Crystal	Symmetry	System	Method	Remark	Result
ordered Zr₀.₅Ti₀.₅Ge	No. 166	(112̄0) face, 3.8 Å thick	DFT (PBE)	-	average distance from each atom to its closest neighbor 2.543 Å; geometric slab thickness excluding atomic radii 2.361 Å; minimum nearest-neighbour distance 2.511 Å
CoCu2	P-3m1	(11-20) surface, 3.7 Å film	DFT (PBEsol)	-	work function φ 4.56 eV
Sn₃SiGeC₃	No. 156	nanosheet, 1 ML	vdW-DF2	doubtful: it includes the strain energy of another functional's geometry	cleavage energy E_cl 0.25 J m-2
InGaSSe	R3m	sheet, 2 layers	PBE+D3(BJ)	doubtful	electron affinity 4.95 eV